With WC, we obtain for Ba substituting for La in La2Ni2Au (space group Cmmm) (25% Ba) an electronic density of states near the Fermi level (within about 0.4 eV) of 0.779 states/eV per atom. Calculations on a substitutional Au impurity at the Ga site in rocksalt GaTe (space group Fm-3m, No. 225) (1 out of 16) with AM05 yield an electronic density of states near the Fermi level (within about 0.4 eV) of 0.379 states/eV per atom. Calculations on a substitutional Li impurity at the Mg site in AgAuMg2 (space group Fm-3m, No. 225) (1 out of 16) with MS0 yield an electronic density of states near the Fermi level (within about 0.4 eV) of 0.263 states/eV per atom. With LDA, we obtain for a neutral In vacancy (next to 3 N) in In3Ga3N4As2 (space group Cm) (36-atom cell) an electronic density of states near the Fermi level (within about 0.4 eV) of 0.116 states/eV per atom. With TASK, we obtain for a substitutional Sn impurity at the In site in rocksalt InAs (1 out of 16) an electronic density of states near the Fermi level (within about 0.4 eV) of 0.491 states/eV per atom. With LDA, we obtain for ordered Zr0.5Ti0.5AsTe (space group Imm2, No. 44) an electronic density of states near the Fermi level (within about 0.4 eV) of 0.242 states/eV per atom. With BLYP, we obtain for a neutral Hf vacancy defect (17-fold site) in Ga5Cu6Hf3 (space group C2/m, No. 12) (cell size N_atoms = 28) an electronic density of states near the Fermi level (within about 0.4 eV) of 0.457 states/eV per atom. Calculations on TaZrCrC3 (space group Imm2, No. 44) with r²SCAN yield an electronic density of states near the Fermi level (within about 0.4 eV) of 0.280 states/eV per atom, a DOS spin polarization near EF of 36.49 % and a largest on-site spin moment of 2.477 μB. Calculations on ZrHf2C2 (space group R-3m, No. 166) with vdW-DF-cx yield an electronic density of states near the Fermi level (within about 0.4 eV) of 0.494 states/eV per atom. With r2SCAN+SOC, we obtain for a substitutional P impurity at the C site in Sc8C3Se3O (space group R-3m, No. 166) (1 out of 6) an electronic density of states near the Fermi level (within about 0.4 eV) of 0.372 states/eV per atom. Calculations on a neutral Si vacancy defect (8-fold site) in Zr5Si4 (space group P63/mcm, No. 193) (cell size N_atoms = 36) with r2SCAN+D3(BJ)-ATM yield an electronic density of states near the Fermi level (within about 0.4 eV) of 0.505 states/eV per atom. With HSE12, we obtain for a substitutional Ni impurity at the Fe site in Ir4FeY2P3 (space group P-4m2, No. 115) (1 out of 4) an electronic density of states near the Fermi level (within about 0.4 eV) of 0.178 states/eV per atom, a DOS spin polarization near EF of 1.59 %, a total magnetization of the cell of 9.812 μB and a largest on-site spin moment of 3.293 μB.